| Compound | Space group | Case | Theory | Remark | Result |
|---|---|---|---|---|---|
| ScSn | Cmcm | - | PET-OMAD-S (machine-learned potential) | - | average volume per atom 22.9 Å³/atom |
| Hf2TiSe6 | P-3m1 | - | MS2 | - | calculated smallest valence-to-conduction band gap at the same k-point 0.469 eV |
| CdZn3SeTe3 | Amm2 | - | rev-vdW-DF2 | doubtful: it includes the strain energy of another functional's geometry | formation enthalpy -0.42 eV/atom |
| NaScCdF6 | P3 | - | SevenNet-l3i5 (machine-learned potential) | - | lowest q = 0 optical phonon frequency ν_opt (minus sign if imaginary) 46.52 1/cm |
| YAuSe2 | C2/m | - | mTASK | - | electron effective mass 0.34 mₑ |
| MgGa2O4 | Cmcm | - | r2SCAN+D4 | - | average volume per atom 9.3 Å³/atom |
| Fe3Zn | Pm-3m | - | MACE-MPA-0 (machine-learned potential) | - | formation enthalpy 0.04 eV/atom |
| SrHOI | P63mc | -3% biaxial strain in the (0001) plane, other dimensions held | r2SCAN meta-GGA | - | ε(0) 6.6 |